Calculated properties

| Formula | Method | Remark | Result |
|---|---|---|---|
| pair of substitutional C atoms on adjacent top and bottom Se sites in freestanding monolayer 2H-WSe2 | dielectric-dependent range-separated hybrid r²SCAN | a charge is only barely stable | thermodynamically stable charge state with the Fermi level at mid-gap -1 e; most positive stable charge state 1 e; smallest stable q (signed) -2 e |
| B-site zinc with a neighboring hydrogen adatom in a substrate-free single layer of h-BN | HSE06 hybrid DFT | - | thermodynamically stable charge state with the Fermi level at mid-gap 0.00 e; most positive stable charge state 0.00 e; smallest stable q (signed) -1 e |
| substitutional titanium on the molybdenum sublattice of a suspended 2H-MoS2 monolayer at 2% compressive biaxial strain | HSE06 hybrid DFT | - | thermodynamically stable charge state with the Fermi level at mid-gap -1 e; most positive stable charge state 0.00 e; smallest stable q (signed) -2 e |
| Mg-for-Mo substitution in a freestanding 2H-phase MoSe2 monolayer | dielectric-dependent range-separated hybrid r²SCAN | - | thermodynamically stable charge state with the Fermi level at mid-gap -1 e; most positive stable charge state 1 e; smallest stable q (signed) -2 e |
| coplanar Te_S–V_S defect pair in 2D 2H-WS2 (free-standing monolayer) | rev-vdW-DF2 | - | thermodynamically stable charge state with the Fermi level at mid-gap 0.00 e |